Within r2SCAN, the (310) surface of BeCN2 [I-42d] (ending in Be over N, from the bulk band edges) is found to have an electron affinity (EA) of 2.4 eV. Within HSE06, the (011) surface of Na3BeAlSi2O8 [P21212] (ending in 2 O over Be, from the bulk band edges) is found to have an electron affinity (EA) of 1.5 eV. Within r2SCAN+rVV10, a SeSr3Te2(10-11) slab [No. 164] (terminated by a half-occupied layer of Sr over Te, Sr and Se, from the bulk band edges) is found to have an electron affinity (EA) of 2.2 eV. an AsS3Te(011) slab [No. 14] (terminated by S over Te, from the bulk band edges) was studied in HSE06, where its electron affinity (EA) equals 4.9 eV. a CoO14S2Te2Y2(001) slab [No. 2] (terminated by a half-occupied layer of Co over O, from the bulk band edges) was studied in r2SCAN+U, where its electron affinity (EA) equals 2.4 eV. The (010) surface of GeO2 [Pna21] (ending in O over Ge, O and O, from the bulk band edges) was studied in r2SCAN, where its electron affinity (EA) equals 5.8 eV. Within r2SCAN, an AsRuSb(010) slab [No. 31] (terminated by As over Ru, from the bulk band edges) is found to have an electron affinity (EA) of 5.1 eV. Within r2SCAN+U, a cubic perovskite potassium manganese fluoride(100) slab (terminated by KF over MnF2, from the bulk band edges) is found to have an electron affinity (EA) of 0.4 eV. Within r2SCAN+rVV10, a CsScSe5U(010) slab [No. 63] (terminated by 2 Se over Cs, from the bulk band edges) is found to have an electron affinity (EA) of 3.6 eV. an Al2Fe(010) slab [No. 70] (terminated by Al over Fe, from the bulk band edges) was studied in HSE06, where its electron affinity (EA) equals 4.5 eV. Within r2SCAN+rVV10, an Ag3CsSe2(20-1) slab [No. 12] (terminated by Ag over AgSe, from the bulk band edges) is found to have an electron affinity (EA) of 3.9 eV. Within HSE06, a Ba2O5W(100) slab [No. 62] (terminated by BaO2 (out of BaWO2) over O, W (out of BaWO2) and BaO, from the bulk band edges) is found to have an electron affinity (EA) of 1.6 eV. a chalcopyrite-type CuN2P(102) slab (terminated by N over Cu2P2N2, from the bulk band edges) was studied in HSE06, where its electron affinity (EA) equals 2.7 eV. a K3Os(SO2)(CN)4·H2O(100) slab [No. 2] (terminated by a half-occupied layer of K over H, from the bulk band edges) was studied in r2SCAN+rVV10, where its electron affinity (EA) equals 2.0 eV. The (110) surface of Ag2ZnSnS4 [I-42m] (ending in half a plane of Ag2S2 over ZnSnS2, from the bulk band edges) was studied in r2SCAN, where its electron affinity (EA) equals 5.5 eV. Within HSE06, the (010) surface of Na2LiAlF6 [P21/c] (ending in F over F, from the bulk band edges) is found to have an electron affinity (EA) of 1.0 eV. The (100) facet of paracostibite (cobalt antimony sulfide) (terminated by SbS over Co, from the bulk band edges) was studied in r2SCAN, where its electron affinity (EA) equals 4.4 eV. The (111) surface of RuGa3 [P42/mnm] (ending in Ga over 2 Ga, from the bulk band edges) was studied in r2SCAN, where its electron affinity (EA) equals 4.1 eV. an Ag2Cr2GeS6(010) slab [No. 12] (terminated by a half-occupied layer of GeS2 over AgCr, from the bulk band edges) was studied in r2SCAN, where its electron affinity (EA) equals 4.9 eV. a Ca2N4TiZr(10-1) slab [No. 10] (terminated by N over CaZr, from the bulk band edges) was studied in r2SCAN, where its electron affinity (EA) equals 2.6 eV. Within r2SCAN, a trirutile zinc tantalate(100) slab (terminated by 3 O over ZnTa2, from the bulk band edges) is found to have an electron affinity (EA) of 4.5 eV. a Ba2N8Si5(001) slab [No. 31] (terminated by Si over BaN2, from the bulk band edges) was studied in HSE06, where its electron affinity (EA) equals -0.8 eV. Within r2SCAN, a B2S4Sn(100) slab [No. 14] (terminated by S over Sn, from the bulk band edges) is found to have an electron affinity (EA) of 3.8 eV. Within HSE06, a Ca4O5Sr(101) slab [No. 12] (terminated by Ca4O5Sr over Ca4O5Sr, from the bulk band edges) is found to have an electron affinity (EA) of -0.3 eV. a GaPt2SbTi2(101) slab [No. 122] (terminated by Pt over TiSb, Pt and TiGa, from the bulk band edges) was studied in HSE06, where its electron affinity (EA) equals 3.4 eV. Within r2SCAN+rVV10, the (170) surface of ZrS3 [Cmcm] (ending in S over S, S, Zr, S and Zr, from the bulk band edges) is found to have an electron affinity (EA) of 4.8 eV. a CsTe3TmZn(011) slab [No. 63] (terminated by Zn over Te, from the bulk band edges) was studied in r2SCAN+rVV10 (remark: 4f levels left out), where its electron affinity (EA) equals 3.2 eV. an O8Pt3Sr2(20-25) slab [No. 166] (terminated by Sr over 4 O, from the bulk band edges) was studied in HSE06, where its electron affinity (EA) equals 2.5 eV. a potassium perrhenate(101) slab [No. 88] (terminated by O over O, Re and O, from the bulk band edges) was studied in HSE06, where its electron affinity (EA) equals 4.3 eV. an Al2Fe2IrRhTi2(100) slab [No. 115] (terminated by TiFeRhAl over TiFeIrAl, from the bulk band edges) was studied in r2SCAN, where its electron affinity (EA) equals 4.0 eV. The (001) surface of Ba3Zr2O7 [I4/mmm] (ending in O over Ba, from the bulk band edges) was studied in HSE06, where its electron affinity (EA) equals 0.0 eV. The (010) surface of Ca4BiNTe [Cmcm] (ending in 2 Ca over BiTe, from the bulk band edges) was studied in r2SCAN+rVV10, where its electron affinity (EA) equals 2.8 eV.